First-principles data

amorphous Al2O3 with 7.2 OH per nm², surface Al atom (bonded to 5 O, and to O of the adsorbate; 1.9 Å below the adsorbate-free surface's top heavy atom) beside intact adsorbed EtCOOH, coverage 0.90 per nm² by HSE06 ΔSCF on r2SCAN+rVV10 geometries (remark: one small patch, and a learned potential made the glass; the surface is metastable, as it has a lower form; its calibration, in a metal, may not carry over) -> core-level Al 2p3/2 binding energy (from the vacuum level of the adsorbate-free surface, calibrated to one measured line) 79.85 eV